According to PBEsol, an individual Co adatom on the (2×1) reconstruction of Si(100) with all dimer atoms singly F-terminated (including any reaction with the surface) (remark: the same calculation in r2SCAN+rVV10 missed its lab check; an atom lies within the surface; it reacts with the surface, and a lower structure may well be missing) has an atomic binding energy to the surface, referenced to the atom in vacuum (positive if bound) of 5.26 eV.